Formula  Case  Theory  net upward shift of the hydrogen atom 1.92 fs into the trajectory [Å]  net upward shift of the hydrogen atom 4.11 fs into the trajectory [Å]  net upward shift of the hydrogen atom 6.99 fs into the trajectory [Å]  net upward shift of the hydrogen atom 11.06 fs into the trajectory [Å]  net upward shift of the hydrogen atom 18.39 fs into the trajectory [Å]  net upward shift of the hydrogen atom 25.87 fs into the trajectory [Å]
Si(110), with one H on each top Si atom, then modified (added HCl: 4.8 per nm²)  recoil ejection of H from the surface, kick along the outward normal to the H atom, which has 1 H-Si bond to the surface and lies 0.81 Å below the highest atom, 1.25 nm² cell at 0 K, one trajectory after a recoil of 4.299 eV  r²SCAN molecular dynamics  0.54  1.06  1.56  2.01  2.56  3.03